DFT results

## hexagonal CoIrMn2Ge2 in P-6m2, +2% biaxial strain in the (0001) plane, other dimensions held
DFT-PBEsol results
remark: doubtful
energy relative to the unstrained structure: 14.67 meV per atom

## AgLiH2O2 in Pm, at 8 GPa
DFT-PBEsol results
electronic density of states near the Fermi level (within about 0.2 eV): 0.043 states/eV per atom

## polar orthorhombic ZrO2, -2% biaxial strain in the (001) plane
HSE06@PBE results
calculated energy band gap: 5.92 eV
lab value: unstrained ZrO2 (phase not stated): band gap 5.8 eV

## TiPdSi2 in Pmn21, +0.5% uniaxial strain along [001]
DFT-PBEsol results
volume: 14.1 Å3/atom

## SrCaTiMnO6 in Pmmm, +0.75% biaxial strain in the (001) plane
DFT-PBEsol results
a-axis length: 3.854 Å
unit cell dimension b: 5.401 Å
c-axis length: 5.347 Å
crystallographic density D_x: 4.872 g/cm³
average nearest-neighbor distance ⟨d_NN⟩: 2.046 Å
minimum first-shell distance around Ti: 1.927 Å

## NbMo in Cmmm
DFT-r2SCAN results
electronic density of states near the Fermi level (within about 0.2 eV): 0.617 states/eV per atom
mean Fermi speed: 7.692 10⁵ m/s

## TiSeTe, ultrathin sheet, on the lattice of MoSeTe
DFT-HSE06 results
remark: doubtful: this k-mesh is coarse for a metal
work function Φ: 5.13 eV

## MgO in Fm-3m
DFT-PBEsol results
B_0: 161 GPa
lab value: bulk modulus 162.8 GPa (298 K, isothermal)

## tetragonal ordered W0.75Mo0.25O3 in P4, -1.5% biaxial strain in the (001) plane, other dimensions held
DFT-PBEsol results
calculated lowest direct bandgap: 0.853 eV

## orthorhombic Co5Ir in Cmmm
DFT-PBEsol results
net spin moment: 1.32 μ_B/atom

## rhombohedral ordered Mg0.5Cd0.5Si0.5Ge0.5O3 in R3, +0.75% biaxial strain in the (0001) plane
revPBE results
remark: doubtful: it includes the strain energy of another functional's geometry
energy relative to the unstrained structure: -1.004 meV per atom

## Cs2IBr in Fm-3m, +1.6% biaxial strain in the (001) plane, other dimensions held
DFT-PBE results
remark: without LO-TO splitting
highest Γ-point phonon frequency: 58 1/cm